Simulation summary

| Compound | Symmetry | Case | lab value | Method | Remark | Result |
|---|---|---|---|---|---|---|
| trigonal ordered Ba<sub>0.5</sub>Sr<sub>0.5</sub>CuSi | No. 164 | constrained to the BaCaCu<sub>2</sub>Si<sub>2</sub> lattice | - | PBEsol | - | room-temperature resistivity 27.0 μΩ·cm |
| V2Fe | P-3m1 | at 5 GPa | - | r2SCAN | - | lowest zone-centre optic mode frequency (negative when imaginary) 256.3 cm^-1 |
| orthorhombic CaO<sub>3</sub>Sn | No. 63 | - | - | PBEsol | - | Debye characteristic temperature from elastic data 514.6 K |
| spinel Mg<sub>2</sub>O<sub>4</sub>Si | - | (110) biaxial strain, ε = +3% | unstrained Mg2O4Si (forsterite): refractive index 1.67 (at 589 nm, single value for birefringent crystal) | r2SCAN | - | lowest zone-centre optic mode frequency (negative when imaginary) 179.8 cm^-1; mean high-frequency relative permittivity 2.926; zero-frequency electronic refractive index (directional average) 1.711 |
| trigonal AuGaPd<sub>2</sub>Sn | No. 156 | - | - | PBEsol | - | lowest zone-centre optic mode frequency (negative when imaginary) 51.16 cm^-1 |
| SrCaBi4O8 | Cm | -1.2% biaxial strain in the (100) plane | - | HSE06+D3(BJ) | - | calculated direct band gap 3.928 eV |
| hexagonal CsLiSe | No. 187 | - | - | PBEsol+D3(BJ) | - | elastic constant C<sub>33</sub> 47.82 GPa; elastic constant C<sub>44</sub> 15.58 GPa; Poisson's ratio (Hill) 0.244; longitudinal sound velocity v<sub>l</sub> (polycrystalline) 3.333 km s⁻¹; polycrystalline shear wave velocity 1.939 km s⁻¹; Debye characteristic temperature from elastic data 210.4 K |
| zinc-blende GaBi | F-43m | - | - | PET-OMAD-S (machine-learned potential) | - | volume per atom 31.6 Å³/atom |
| monoclinic InN<sub>4</sub>Sc<sub>2</sub>Y | No. 12 | - | - | PBEsol | - | hole effective mass m<sub>h</sub>* harmonically averaged over directions 0.551 m_0; shear modulus (VRH average) 122.5 GPa; isotropic Young's modulus in the Voigt–Reuss–Hill (VRH) scheme 302.5 GPa; Poisson's ratio (Hill) 0.235; longitudinal sound velocity v<sub>l</sub> (polycrystalline) 7.735 km s⁻¹ |
| trigonal CaCuLaZn | No. 156 | - | - | PBEsol | - | near-Fermi-level density of states (DOS, window half-width ≈ 0.2 eV) 0.865 states/eV per atom; shear modulus (VRH average) 22.26 GPa; isotropic Young's modulus in the Voigt–Reuss–Hill (VRH) scheme 57.98 GPa; elastic constant C<sub>11</sub> 78.98 GPa; elastic constant C<sub>12</sub> 34.48 GPa; elastic constant C<sub>13</sub> 23.12 GPa |
| trigonal BiBr<sub>6</sub>CdIn | No. 149 | - | - | PBEsol | - | hole effective mass m<sub>h</sub>* harmonically averaged over directions 0.619 m_0; shear modulus (VRH average) 5.27 GPa; isotropic Young's modulus in the Voigt–Reuss–Hill (VRH) scheme 14.26 GPa; elastic constant C<sub>11</sub> 29.19 GPa; elastic constant C<sub>12</sub> 17.32 GPa; elastic constant C<sub>13</sub> 12.44 GPa |
| V2CSn MAX phase | P63/mmc | - | - | r2SCAN | without LO-TO splitting | top zone-centre optical mode 674 cm^-1 |